Simulation summary

Sr₃Co(CN)₃ (P6₃/m) / r2SCAN meta-GGA / C11: 114 GPa / C12: 68.0 GPa / C13: 23.9 GPa / C33: 139 GPa / C44: 21.8 GPa
GdPaTe₄ (Imm2) / r2SCAN+rVV10 / number of 5s electrons per tellurium atom in filled states: 1.7 / occupied Te 5s band center relative to the Fermi level: -11.52 eV / number of 5p electrons per tellurium atom in filled states: 4.2 / occupied Te 5p band center relative to the Fermi level: -3.18 eV
LaFe6Al6 (Immm) / r2SCAN meta-GGA / E_form: -0.3 eV atom⁻¹
ReSe₂Cl₁₂ (Fdd2) / r2SCAN+rVV10 / hole effective mass along the b axis: 38 mₑ / hole effective mass along the a axis: 48 mₑ
K8CaTe6 (I-42m) / r2SCAN+rVV10 / shortest Te–Te bond length: 3.05 angstrom / shortest Ca–Te bond length: 3.13 angstrom / shortest K–K bond length: 3.50 angstrom
Y₃Ir₂Sn₃ (Cmcm) / r2SCAN meta-GGA / Y 4d PDOS at EF (states/eV/Y atom): 0.53 / Ir 5d PDOS at EF (states/eV/Ir atom): 0.45 / Sn 5s PDOS at EF (states/eV/Sn atom): 0.023 / Sn 5p PDOS at EF (states/eV/Sn atom): 0.31
Sc₆ZnTe₂ (P6̄2m) / r2SCAN meta-GGA / C11: 141 GPa / C12: 51.5 GPa / C13: 45.4 GPa / C33: 105 GPa / C44: 59.8 GPa
MgHfAu₄ (C2/m) / r2SCAN meta-GGA / absorptive part of the interband relative permittivity at 0.5 eV: 33 / absorptive part of the interband relative permittivity at 0.75 eV: 25 / absorptive part of the interband relative permittivity at 1 eV: 20 / absorptive part of the interband relative permittivity at 1.25 eV: 16 / absorptive part of the interband relative permittivity at 1.5 eV: 17 / absorptive part of the interband relative permittivity at 2 eV: 18
ordered RhSn₀.₅Si₀.₅ (Pmmn) / r2SCAN meta-GGA / colour parameter L*: 76 / a* (CIELAB colour): -2 / CIELAB yellow-blue coordinate b*: 5 / C*ab: 5
CaHfCu₁₀ (Pmmm) / r2SCAN meta-GGA / width of the hyperbolic frequency range: 0.00 eV / ⟨ε2^inter⟩ (800–2500 nm): 45
Sc₂PtIn (P4/mmm) / r2SCAN meta-GGA / absorption cross section per unit volume of a small sphere in water from 400 to 700 nm: 19 μm²/μm³ / absorption cross section per unit volume of a small sphere in water from 700 to 1350 nm: 7.0 μm²/μm³
Ag₂SiAs₂ (I4̄2d) / r2SCAN meta-GGA / C11: 133 GPa / C12: 36.3 GPa / C13: 61.0 GPa / C33: 118 GPa / C44: 25.4 GPa / C66: 18.7 GPa